Calculated properties

With HSE, we obtain for the complex formed by C incorporated on the O sublattice and Ta incorporated on the Hf sublattice (C_O–Ta_Hf) in monoclinic HfO2 (space group P21/c, monoclinic) (lowest formation energy configuration for each q) (remark: the supercell may bias an open shell's anisotropy; not checked against measurements) a change in formation energy per unit tensile biaxial strain in the (001) plane for charge state -2 with the Fermi level at the valence band maximum of -110 meV/% and a dE^f/dε under [100] uniaxial tension, charge state -2, E_F = E_V of -113 meV/%.

With ωB97M-V//ωB97X-D3(BJ), we obtain for the reactant complex of the gas-phase protolysis W(OH)3Br2 + H2O → W(OH)4Br + HBr (doublet) (remark: not checked against measurements; strong spin-orbit coupling is left out) a relative enthalpy at 298 K (vs. separated reactants) of -65.4 kJ/mol.

Calculations on a Ti atom (in Cl2Ti; bonded to 2 Cl, and to 4 Rh of the surface) of the adsorbed product of the step TiCl3* → TiCl2* + Cl* (earlier: TiCl4 dissociates at its bond to Cl) on adsorbate-free Rh(111) (θ = 1.01 nm⁻²) with r2SCAN on r2SCAN+rVV10 geometries (remark: the product may have lower forms) yield an initial-state Bader charge of Ti (no core hole) of 1.55 e, an atoms-in-molecules (AIM) charge on Ti with the core vacancy present and its charge counted of 1.22 e and a Bader electron gain ΔN of the adsorbate in response to core ionization (overestimates the transferred charge) of 1.24.

Calculations on a single Sn adatom at a densely packed step edge of V(110) with transition-state theory on PBEsol (remark: the same calculation in r2SCAN+rVV10 missed its lab check on barriers; only a scale, as the barrier is under 3 kT) yield a Γ_hop per path on the terrace at 100 °C of 8.1e+10 s⁻¹, a Γ_hop per path on the terrace at 250 °C of 1.7e+11 s⁻¹ and a Γ_hop per path on the terrace at 400 °C of 2.5e+11 s⁻¹.

Calculations on an O atom (bonded to 1 Ga and 2 Zn; to 1 Ga and 3 Zn without the defect; 3.02 Å from the defect) at an O vacancy holding one H (charge +1; as H on metal; the missing O was bonded to 4 Zn; nearest metals Zn at 2.0 Å, Zn at 2.0 Å, Zn at 2.9 Å, Zn at 2.9 Å and Zn at 3.3 Å) in a-InGaZnO (In:Ga:Zn = 1:3:6) with r²SCAN (remark: such values missed their lab check; a learned potential made the glass) yield a NQCC C_Q for ¹⁷O of 3.42 MHz and a η_Q of 0.28.

With LC-ωPBE-D3(BJ)/SMD//B3LYP-D4, we obtain for water-induced Ta–O bond scission in aqueous TaO(OH)2-OTaO(OH)2 (a molecular model of Ta2O5) (no additional explicit waters, 1 M etchant, hydrolysis path) (remark: this method missed its lab check; the change with temperature is unreliable; the metal has fewer neighbors than in many solids, so may react far more easily than its film; the metal may hold too few waters; ωB97M-V's barriers on metals are below measured ones; forms with a further bridge, which can be much lower, were left out) a log10(k_Eyring/s⁻¹) per bond at 80 °C in pure water of 5.5 and a log10(k_Eyring/s⁻¹) per bond at 160 °C in pure water of 6.7.

Calculations on interstitial Ar in PbZrO3 (space group Pbam) with DD-RSH-CAM (remark: this charge state isn't settled) yield a d_min(Ar–Pb), q = +2 of 2.84 angstrom, a d_min(Ar–O), q = 0 of 2.53 angstrom and a d_min(Ar–O), q = -2 of 2.47 angstrom.

With optB88-vdW on rev-vdW-DF2 geometries, we obtain for an ordered monolayer of the amine C18H39N (R-NH2 → RNH2*, R = octadecyl) on bare Ag(111) substrate (Γ = 3.97 molecules nm⁻², 2/cell) (remark: this kind of calculation missed its lab check; such changes were mostly too negative; noisy by about 0.05 eV; not every molecule is bonded to the surface) a work function change upon coating of -1.55 eV.

Calculations on the removal of one surface atom as NH3(g) on initially bare GaN(10-10), after adsorbing 4.1 H per nm² (0.99 nm² cell) with rev-vdW-DF2//r2SCAN+rVV10 (remark: not checked against measurements; an upper bound) yield a removal energy at the easiest site found, with any ligands taken from the surface of 3.31 eV.

Calculations on the removal of one surface atom as Ge(g) on N/Ge(100), coverage 9.4 N nm⁻², adsorbed on the clean p(2×2) buckled-dimer reconstruction (1.28 nm² slab cell) with rev-vdW-DF2//r2SCAN+rVV10 (remark: not checked against measurements; a rebuilt layer, which a real surface needn't reach; an upper bound) yield a removal energy at the easiest site found, with any ligands taken from the surface of 5.41 eV.

With r2SCAN with semicore states, we obtain for a Zn atom (bonded to 4 O at 1.91 to 2.01 Å) in amorphous gallium zinc oxide with an atomic Ga:Zn ratio of 2:1 (sample 6, generated by quenching, no defect introduced) (remark: such values missed their lab check; a learned potential made the glass) a ⁶⁷Zn quadrupolar coupling constant C_Q of -13.6 MHz.

With ωB97M-V/SMD//B3LYP-D4, we obtain for aqueous-phase rupture of the Ge–O linkage in Ge(OH)F2-OSiH3, a cluster mimicking the oxide on SiGe, by HF in the presence of H3O⁺ (associative reaction path, 1 M etchant as a preformed complex, 3 added explicit waters) (remark: this method missed its lab check) a ΔE(IM3, adduct) relative to separated reactants of -92.4 kJ/mol, an electronic energy of the fourth transition structure (breaking of the Ge–O bond) measured from the reactants at infinite separation of -50.9 kJ/mol and a ΔE_el(separated reactants → product complex) of -96.4 kJ/mol.

With HSE06-D3(BJ) on r2SCAN+rVV10 geometries, we obtain for the SnSSe-on-ZrS2 bilayer, AbC BcA stacked, with the SnSSe layer ordered Se-Sn-S upward (stacking sequence read from the bottom up, capital letters denote anions, lattice-matched by strain) (remark: not checked against measurements; sensitive to the layer spacing, which this method didn't relax) a total energy referenced to the AbC AbC stacking order of 20.63 meV per unit cell.

With r²SCAN, we obtain for Zr incorporated on the Y sublattice (Zr_Y) in cubic Y2O3 (space group Ia-3, cubic) (Y site type: 6 × O at mean 2.28 Å, spin polarization 1 μB at q = 0 and 0 μB at q = -1, metastable minimum used for q = -1) (remark: such barriers missed their lab check, and real ones can be far lower) a classical electron capture barrier at charge 0 from the configuration coordinate diagram of 0.22 eV.

With RPBE-D3//r2SCAN+rVV10, we obtain for octafluorocyclobutane adsorbed on hydroxylated rutile SnO2(110), with 4.7 terminal OH and 4.7 bridging OH per nm² (non-dissociative adsorption, θ = 0.78 nm⁻²) (remark: not checked against measurements; depends on the slab's thickness) an E_ads (negative for stable adsorption) of -0.23 eV.

With r2SCAN on PBEsol geometries, we obtain for Nb randomly substituted for Ir in cubic Ir (space group Fm-3m, cubic) (N_defects/N_sites = 2.9/100) an approximate Ir share of the projected DOS at the Fermi level of 98 % and an approximate Nb share of the projected DOS at the Fermi level of 2 %.

With HSE, we obtain for Se incorporated on the O sublattice (Se_O) in β-Ga2O3 (O site, CN = 4 (Ga), d_avg = 2.01 Å, M = 1 μB (q = +5), 0 μB (q = +4)) (remark: it has rearranged away from the named sites; one charge is never the lowest (negative U); an unsure charge correction; such energies were too low in their lab check) an E_em for electron capture at q = +5 (vertical, if radiative) of 2.18 eV.

Calculations on CF2O adsorbed on Pt(111) with rev-vdW-DF2 (remark: this method missed its lab check) yield an adsorption energy (negative values indicate binding) of -0.20 eV and a formation energy referenced to gas-phase H2O, CH4, HF and H2 of 2.56 eV.

With r2SCAN+rVV10 on rescaled r2SCAN geometries, we obtain for a He interstitial defect (He_i) in cubic Ni3Si (space group Pm-3m, cubic) (preferred site, He with 3 Ni and 1 Si as neighbors, referenced to gas-phase He) (remark: not checked against measurements) an energy of solution ΔE_sol (ZPE not included) of 5.17 eV and an impurity solution energy after r2SCAN zero-point correction of 5.28 eV.

Calculations on the complex formed by Zr incorporated on the Si sublattice and the O self-interstitial (Zr_Si–O_i) in quartz (SiO2) (space group P3221, trigonal) (net spin moment: 2 μB for charge +2, 1 μB for charge +1) with HISS (remark: it has rearranged away from the named sites; one vibration describes it poorly; from an extrapolated curve; such barriers missed their lab check, and real ones can be far lower) yield a Marcus hole-capture barrier, q = +1 of 0.09 eV.

With RPBE on r2SCAN geometries, we obtain for Li migration by the vacancy mechanism in TiC (space group Fm-3m) (on Ti's site, paired with a vacancy of Ti, rich limits set by the pure elements or spontaneous vacancies, ignoring other compounds) (remark: the same calculation in r2SCAN missed its lab check; a lower path may be missing; diffusion in real samples may be far faster) an E_a for diffusion, equilibrium c_v, Ti-rich of 7.39 eV and an E_a for diffusion, equilibrium c_v, C-rich of 6.89 eV.

With r2SCAN+rVV10, we obtain for a cluster of 5 rhenium atoms on an octahedrally coordinated (1T) HfS2 monolayer (lowest-energy structure found, unreacted with the surface) (remark: this method missed its lab check; a much lower form may have been missed; a larger cell may hold a lower, longer shape; rests on an intact structure that is metastable against reacting with the surface; the flat form isn't level) an energy released per atom when isolated adatoms aggregate into the cluster (positive if exothermic) of 0.89 eV, an E_(N−1) + E_1 − E_N (adsorbed clusters and isolated adatom) of 1.53 eV, an E_f/atom, referenced to the bulk metal of 3.22 eV and a binding energy per atom relative to free atoms (positive = bound) of 4.74 eV.

With RPBE on rescaled rev-vdW-DF2 geometries, we obtain for Pd in place of one Ir atom 3.5 Å below the Si-terminated IrSi(011) surface (axes b < a < c) (remark: the same calculation in rev-vdW-DF2 missed its lab check on pure metals) a substitutional formation energy E_form (Pd supplied by solid palladium, Ir removed to solid iridium) of -0.07 eV.

Calculations on the reaction Ni(CH2CHCH2)2* → Ni(CH2CHCH2)* + CH2CHCH2* on Ni/Si-terminated NiSi(111) precovered with 2.6 H per nm² (1.16 nm² cell) with harmonic transition-state theory on rev-vdW-DF2 (remark: this method missed its lab check on clean surfaces' barriers; the layer rearranges into a higher form than its reference, and a lower one may exist; may be too fast, as any rise to the separated fragments isn't counted) yield a 200 °C forward rate constant, log10(k/s⁻¹) of 8.2, a 300 °C forward rate constant, log10(k/s⁻¹) of 8.9, a 400 °C forward rate constant, log10(k/s⁻¹) of 9.5 and a log10 of the reactive sticking coefficient at 300 °C, neglecting site blocking by the layer of 0.0.